First-principles data

Q: What does PBEsol+DMFT give for Ru3Ag2NiAl2 (P4/mmm) (on the lattice of Ru3Ir2NiAl2)?
A: The calculated band gap is 0.00 eV.